At the rev-vdW-DF2 level, the deposition of ZrSi<sub>2</sub>(s) from ZrBr<sub>4</sub>(g) and 4/3 Si<sub>3</sub>H<sub>8</sub>(g), releasing 2 SiBr<sub>2</sub>(g) and 16/3 H<sub>2</sub>(g) (remark: this method missed its lab check, putting depositions too far uphill) shows a reaction energy from total electronic energies of 2.45 eV, a Gibbs free energy of reaction at 200 °C and 1 bar partial pressure of each gas of -0.45 eV, a Gibbs free energy of reaction at 300 °C and 1 bar partial pressure of each gas of -0.99 eV and a Gibbs free energy of reaction at 400 °C and 1 bar partial pressure of each gas of -1.53 eV.

At the rev-vdW-DF2 level, the reaction Ni(dmap)2(g) + CH3CH(CH3)OH(g) → Ni(s) + CH3C(CH3)O(g) + 2 HCN(g) + 2 CO(g) + 6 CH4(g) (dmap: 1-dimethylamino-2-propoxide) (remark: this method missed its lab check, putting depositions too far uphill) shows a reaction energy from total electronic energies of 2.84 eV, a Gibbs free energy of reaction at 200 °C and 1 bar partial pressure of each gas of -5.01 eV, a Gibbs free energy of reaction at 300 °C and 1 bar partial pressure of each gas of -6.45 eV and a Gibbs free energy of reaction at 400 °C and 1 bar partial pressure of each gas of -7.88 eV.

According to r²SCAN+rVV10//rev-vdW-DF2, W deposition via WBr5(g) + 5/4 SiH4(g) → W(s) + 5/4 SiBr4(g) + 5/2 H2(g) (remark: this method missed its lab check, putting depositions too far uphill) has a reaction energy from total electronic energies of -2.92 eV, a Gibbs free energy of reaction at 200 °C and 1 bar partial pressure of each gas of -3.64 eV, a Gibbs free energy of reaction at 300 °C and 1 bar partial pressure of each gas of -3.77 eV and a Gibbs free energy of reaction at 400 °C and 1 bar partial pressure of each gas of -3.91 eV.

According to r²SCAN+rVV10//rev-vdW-DF2, the reaction AlH3(N(CH3)3)(g) + 1/2 [NiCl2]2(g) → NiAl(s) + N(CH3)3(g) + 1/2 H2(g) + 2 HCl(g) (remark: this method missed its lab check, putting depositions too far uphill) has a reaction energy from total electronic energies of -1.82 eV, a Gibbs free energy of reaction at 200 °C and 1 bar partial pressure of each gas of -2.89 eV, a Gibbs free energy of reaction at 300 °C and 1 bar partial pressure of each gas of -3.10 eV and a Gibbs free energy of reaction at 400 °C and 1 bar partial pressure of each gas of -3.32 eV.

At the RPBE//rev-vdW-DF2 level, the reaction Ir(EtCp)(chd)(g) + 4.633 N2H4(g) → Ir(s) + 139/15 HCN(g) + 17/3 H2(g) + 56/15 CH4(g) (chd: 1,3-cyclohexadiene) (remark: this method missed its lab check, putting depositions too far uphill) shows a reaction energy from total electronic energies of 4.46 eV, a Gibbs free energy of reaction at 200 °C and 1 bar partial pressure of each gas of -7.01 eV, a Gibbs free energy of reaction at 300 °C and 1 bar partial pressure of each gas of -8.93 eV and a Gibbs free energy of reaction at 400 °C and 1 bar partial pressure of each gas of -10.87 eV.

At the optB88-vdW//rev-vdW-DF2 level, the reaction Ni(CH2CHCH2)Cp(g) + 2 SiH3CH3(g) → NiSi2(s) + CpH(g) + 3/2 C2H2(g) + 7/2 H2(g) + 2 CH3(g) (remark: this method missed its lab check, putting depositions too far uphill) shows a reaction energy from total electronic energies of 6.04 eV, a Gibbs free energy of reaction at 200 °C and 1 bar partial pressure of each gas of 2.36 eV, a Gibbs free energy of reaction at 300 °C and 1 bar partial pressure of each gas of 1.71 eV and a Gibbs free energy of reaction at 400 °C and 1 bar partial pressure of each gas of 1.05 eV.

At the r²SCAN+rVV10//rev-vdW-DF2 level, the reaction Co(acac)2(g) + 16/3 O3(g) → Co(s) + 10 CO2(g) + 7 H2(g) (acac: acetylacetonate) (remark: this method missed its lab check, putting depositions too far uphill) shows a reaction energy from total electronic energies of -38.50 eV, a Gibbs free energy of reaction at 200 °C and 1 bar partial pressure of each gas of -46.07 eV, a Gibbs free energy of reaction at 300 °C and 1 bar partial pressure of each gas of -47.41 eV and a Gibbs free energy of reaction at 400 °C and 1 bar partial pressure of each gas of -48.75 eV.

At the optB88-vdW//rev-vdW-DF2 level, the reaction 5 MoH2Cp2(g) + 6 SiH3Cl(g) → Mo5Si3(s) + 10 CpH(g) + 3 SiCl2(g) + 9 H2(g) (remark: this method missed its lab check, putting depositions too far uphill) shows a reaction energy from total electronic energies of 1.80 eV, a Gibbs free energy of reaction at 200 °C and 1 bar partial pressure of each gas of -5.83 eV, a Gibbs free energy of reaction at 300 °C and 1 bar partial pressure of each gas of -7.40 eV and a Gibbs free energy of reaction at 400 °C and 1 bar partial pressure of each gas of -8.95 eV.

At the optB88-vdW//rev-vdW-DF2 level, the reaction Ru(cymene)(chd)(g) + 21/2 CH3OH(g) → Ru(s) + 21/2 CO(g) + 16 CH4(g) (chd: 1,3-cyclohexadiene, cymene: p-cymene) (remark: this method missed its lab check, putting depositions too far uphill) shows a reaction energy from total electronic energies of -0.28 eV, a Gibbs free energy of reaction at 200 °C and 1 bar partial pressure of each gas of -12.04 eV, a Gibbs free energy of reaction at 300 °C and 1 bar partial pressure of each gas of -14.14 eV and a Gibbs free energy of reaction at 400 °C and 1 bar partial pressure of each gas of -16.23 eV.

At the optB88-vdW//rev-vdW-DF2 level, the reaction MoCp2Cl2(g) + H2O2(g) → Mo(s) + 5/3 CpH(g) + 5/3 CO(g) + 1/6 O2(g) + 2 HCl(g) (remark: this method missed its lab check, putting depositions too far uphill) shows a reaction energy from total electronic energies of 1.13 eV, a Gibbs free energy of reaction at 200 °C and 1 bar partial pressure of each gas of -1.92 eV, a Gibbs free energy of reaction at 300 °C and 1 bar partial pressure of each gas of -2.47 eV and a Gibbs free energy of reaction at 400 °C and 1 bar partial pressure of each gas of -3.01 eV.

According to RPBE//rev-vdW-DF2, the reaction 2 Co(acac)3(g) + 11 SiCl4(g) → Co2Si(s) + 10 SiCl2(g) + 9 C2H2(g) + 12 CO(g) + 24 HCl(g) (acac: acetylacetonate) (remark: this method missed its lab check, putting depositions too far uphill) has a reaction energy from total electronic energies of 63.38 eV, a Gibbs free energy of reaction at 200 °C and 1 bar partial pressure of each gas of 26.65 eV, a Gibbs free energy of reaction at 300 °C and 1 bar partial pressure of each gas of 19.98 eV and a Gibbs free energy of reaction at 400 °C and 1 bar partial pressure of each gas of 13.32 eV.

At the rev-vdW-DF2 level, the reaction 19/2 ScSi(s) + Sc(MeCp)3(g) → 21/2 ScH2(s) + 19/2 SiC(s) + 17/2 C(s) (remark: this method missed its lab check, putting depositions too far uphill) shows a reaction energy from total electronic energies of -9.95 eV, a Gibbs free energy of reaction at 200 °C and 1 bar partial pressure of each gas of -9.19 eV, a Gibbs free energy of reaction at 300 °C and 1 bar partial pressure of each gas of -8.62 eV and a Gibbs free energy of reaction at 400 °C and 1 bar partial pressure of each gas of -8.05 eV.

According to RPBE//rev-vdW-DF2, the reaction HfCp2Cl2(g) + 0.541 Si3H8(g) → HfSi(s) + 1.607 CpH(g) + 0.623 SiCl2(g) + 0.9836 C2H4(g) + 0.7541 HCl(g) (remark: this method missed its lab check, putting depositions too far uphill) has a reaction energy from total electronic energies of 2.63 eV, a Gibbs free energy of reaction at 200 °C and 1 bar partial pressure of each gas of 0.98 eV, a Gibbs free energy of reaction at 300 °C and 1 bar partial pressure of each gas of 0.62 eV and a Gibbs free energy of reaction at 400 °C and 1 bar partial pressure of each gas of 0.28 eV.

According to optB88-vdW//rev-vdW-DF2, the formation of TiSi<sub>2</sub>(s) + 3 TiCl<sub>4</sub>(g) + 4 SiF<sub>4</sub>(g) + 6 H<sub>2</sub>(g) from 4 TiF<sub>4</sub>(g) + 6 SiH<sub>2</sub>Cl<sub>2</sub>(g) (remark: this method missed its lab check, putting depositions too far uphill) has a reaction energy from total electronic energies of -4.51 eV, a Gibbs free energy of reaction at 200 °C and 1 bar partial pressure of each gas of -5.31 eV, a Gibbs free energy of reaction at 300 °C and 1 bar partial pressure of each gas of -5.45 eV and a Gibbs free energy of reaction at 400 °C and 1 bar partial pressure of each gas of -5.60 eV.

At the rev-vdW-DF2 level, the reaction Ni(iPr-amd)2(g) + SiH4(g) → NiSi(s) + 2 CH3CH(CH3)NCHCH3(g) + 4/3 CH3CCH(g) + 2 HCN(g) + 13/3 H2(g) (iPr-amd: N,N'-diisopropylacetamidinate) (remark: this method missed its lab check, putting depositions too far uphill) shows a reaction energy from total electronic energies of 5.71 eV, a Gibbs free energy of reaction at 200 °C and 1 bar partial pressure of each gas of -0.87 eV, a Gibbs free energy of reaction at 300 °C and 1 bar partial pressure of each gas of -2.03 eV and a Gibbs free energy of reaction at 400 °C and 1 bar partial pressure of each gas of -3.19 eV.

At the RPBE//rev-vdW-DF2 level, the reaction 13 Al(CH3)3(g) + 5/2 [NiCl2]2(g) → Ni5Al3(s) + 10 Al(CH3)2Cl(g) + 19 CH3(g) (remark: this method missed its lab check, putting depositions too far uphill) shows a reaction energy from total electronic energies of 12.70 eV, a Gibbs free energy of reaction at 200 °C and 1 bar partial pressure of each gas of 3.18 eV, a Gibbs free energy of reaction at 300 °C and 1 bar partial pressure of each gas of 1.51 eV and a Gibbs free energy of reaction at 400 °C and 1 bar partial pressure of each gas of -0.13 eV.

At the rev-vdW-DF2 level, the reaction Cu(hfac)(cod)(g) + 1/2 CH3CH2OH(g) → Cu(s) + Hhfac(g) + cod(g) + 1/2 CH3CHO(g) (Hhfac: hexafluoroacetylacetone (enol), cod: 1,5-cyclooctadiene, hfac: hexafluoroacetylacetonate) (remark: this method missed its lab check, putting depositions too far uphill) shows a reaction energy from total electronic energies of 0.42 eV, a Gibbs free energy of reaction at 200 °C and 1 bar partial pressure of each gas of -0.51 eV, a Gibbs free energy of reaction at 300 °C and 1 bar partial pressure of each gas of -0.68 eV and a Gibbs free energy of reaction at 400 °C and 1 bar partial pressure of each gas of -0.85 eV.

According to r²SCAN+rVV10//rev-vdW-DF2, the reaction Ir(hfac)(CO)2(g) → 5/6 IrF6(s) + 1/6 Ir(s) + 5 C(s) + 2 CO2(g) + HF(g) (hfac: hexafluoroacetylacetonate) (remark: this method missed its lab check, putting depositions too far uphill) has a reaction energy from total electronic energies of -0.62 eV, a Gibbs free energy of reaction at 200 °C and 1 bar partial pressure of each gas of -1.82 eV, a Gibbs free energy of reaction at 300 °C and 1 bar partial pressure of each gas of -2.05 eV and a Gibbs free energy of reaction at 400 °C and 1 bar partial pressure of each gas of -2.28 eV.

According to RPBE//rev-vdW-DF2, the reaction Ru(acac)2(CO)2(g) + 6 AlH3(N(CH3)3)(g) → RuAl6(s) + 2 CH3CCC(CH3)O(g) + 6 N(CH3)3(g) + 2 CO(g) + 8 H2(g) + 2 H2O(g) (acac: acetylacetonate) (remark: this method missed its lab check, putting depositions too far uphill) has a reaction energy from total electronic energies of 1.29 eV, a Gibbs free energy of reaction at 200 °C and 1 bar partial pressure of each gas of -7.85 eV, a Gibbs free energy of reaction at 300 °C and 1 bar partial pressure of each gas of -9.63 eV and a Gibbs free energy of reaction at 400 °C and 1 bar partial pressure of each gas of -11.42 eV.

At the rev-vdW-DF2 level, the reaction Rh(EtCp)(chd)(g) + 69/4 O2(g) → Rh(s) + 13 CO2(g) + 17/2 H2O(g) (chd: 1,3-cyclohexadiene) (remark: this method missed its lab check, putting depositions too far uphill) shows a reaction energy from total electronic energies of -71.60 eV, a Gibbs free energy of reaction at 200 °C and 1 bar partial pressure of each gas of -73.15 eV, a Gibbs free energy of reaction at 300 °C and 1 bar partial pressure of each gas of -73.55 eV and a Gibbs free energy of reaction at 400 °C and 1 bar partial pressure of each gas of -73.97 eV.

According to optB88-vdW//rev-vdW-DF2, the formation of Ti<sub>5</sub>Si<sub>3</sub>(s) + 13 CH<sub>3</sub>NCH<sub>2</sub>(g) + 10 SiCl<sub>2</sub>(g) + 26 H<sub>2</sub>(g) from 5 TiCl<sub>4</sub>(g) + 13 SiH<sub>3</sub>N(CH<sub>3</sub>)<sub>2</sub>(g) (remark: this method missed its lab check, putting depositions too far uphill) has a reaction energy from total electronic energies of 35.65 eV, a Gibbs free energy of reaction at 200 °C and 1 bar partial pressure of each gas of 12.84 eV, a Gibbs free energy of reaction at 300 °C and 1 bar partial pressure of each gas of 8.81 eV and a Gibbs free energy of reaction at 400 °C and 1 bar partial pressure of each gas of 4.75 eV.

According to optB88-vdW//rev-vdW-DF2, the reaction 3/2 [RhCl(CO)2]2(g) + 11/6 Si3H8(g) → Rh3Si4(s) + 3/2 SiCl2(g) + 6 CO(g) + 22/3 H2(g) (remark: this method missed its lab check, putting depositions too far uphill) has a reaction energy from total electronic energies of -0.69 eV.

According to rev-vdW-DF2, the reaction Cu(acac)2(g) + 6 Al(CH3)2Cl(g) → CuAl(s) + 2 Al(acac)(CH3)2(g) + 3 Al(CH3)Cl2(g) + 5 CH3(g) (acac: acetylacetonate) (remark: this method missed its lab check, putting depositions too far uphill) has a reaction energy from total electronic energies of 3.87 eV, a Gibbs free energy of reaction at 200 °C and 1 bar partial pressure of each gas of 1.92 eV, a Gibbs free energy of reaction at 300 °C and 1 bar partial pressure of each gas of 1.59 eV and a Gibbs free energy of reaction at 400 °C and 1 bar partial pressure of each gas of 1.27 eV.

At the r²SCAN+rVV10//rev-vdW-DF2 level, the reaction W(s) + Si2H6(g) → WSi2(s) + 3 H2(g) (remark: not checked against measurements) shows a reaction energy from total electronic energies of -1.48 eV, a Gibbs free energy of reaction at 200 °C and 1 bar partial pressure of each gas of -2.43 eV, a Gibbs free energy of reaction at 300 °C and 1 bar partial pressure of each gas of -2.60 eV and a Gibbs free energy of reaction at 400 °C and 1 bar partial pressure of each gas of -2.78 eV.